Computed values

Task: estimate the GGA-PBEsol result for tetragonal ordered Ga0.8Al0.2Sb in #119.
Answer: calculated E_gap 0.22 eV
Experimentally, Ga0.8Al0.2Sb (alloy, F-43m) has a band gap of 0.94 eV (300 K, cast ingot, p-type 8.6e17 to 2.8e18 cm-3, optical).

Q: What does GGA-PBEsol give for scheelite-type CaWO4?
A: The calculated E_gap is 4.00 eV.

Task: estimate the GGA-PBEsol result for the (10-10) surface of YPd2Sn in P63/mmc (3.9 Å film).
Answer: calculated E_gap 0.00 eV
Measurements on bulk YPd2Sn (D0_3 (BiF3 type), Fm-3m) find a band gap of 0 eV (a metal, no gap).

Task: estimate the HISS+SOC result for the (110) surface of HfZrRuRh in F-43m (9.1 Å film).
Answer: calculated E_gap 0.00 eV